Calculations on Mg-Ge co-doped wurtzite AlN with 25% Mg and 25% Ge on the cation sites (unstressed, disorder represented by a single Al24Mg12Ge12N48 quasirandom cell) with HSE06 (remark: the same calculation in r2SCAN+rVV10 missed its lab check) yield a thickness coupling coefficient kt² of 5.6 %.
Calculations on wurtzite GaN with 33.3% In on the cation sublattice ((0001) film, -2% biaxial strain, one Ga32In16N48 SQS) with LDA (remark: not checked against measurements) yield a thickness coupling coefficient kt² of 1.4 %.
With r2SCAN, we obtain for wurtzite-structure Zn0.67Mg0.33O with 8.33% cation-site occupancy by aluminum and 4.17% charge-compensating metal-site vacancies (unstressed, disorder represented by a single Zn26Mg16Al4O48 quasirandom cell) (remark: not checked against measurements) a thickness coupling coefficient kt² of 18.2 %.
With PBEsol, we obtain for Ca-Ti co-doped wurtzite AlN with 16.7% Ca and 16.7% Ti on the cation sites ((0001) film, +2% biaxial strain, one Al32Ca8Ti8N48 SQS) (remark: the same calculation in r2SCAN+rVV10 missed its lab check) a thickness coupling coefficient kt² of 16.3 %.
With HSE06, we obtain for Li-B co-doped wurtzite ZnO with 8.33% Li and 8.33% B on the cation sites (unstressed, disorder represented by a single Zn40Li4B4O48 quasirandom cell) (remark: not checked against measurements) a thickness coupling coefficient kt² of 9.1 %.
Calculations on wurtzite ZnO with 50% Cd on the cation sublattice (unstressed, disorder represented by a single Zn24Cd24O48 quasirandom cell) with HSE06 (remark: not checked against measurements) yield a thickness coupling coefficient kt² of 11.3 %.
Calculations on wurtzite GaN with 33.3% Gd on the cation sublattice ((0001) film, +2% biaxial strain, one Ga32Gd16N48 SQS) with PBEsol (remark: not checked against measurements) yield a thickness coupling coefficient kt² of 11.7 %.
Calculations on wurtzite AlN with B on 4.17% of the cation sites and La on 4.17% of the cation sites (stress-free, one quasi-random Al44B2La2N48 cell) with r2SCAN (remark: the same calculation in r2SCAN+rVV10 missed its lab check) yield a thickness coupling coefficient kt² of 6.3 %.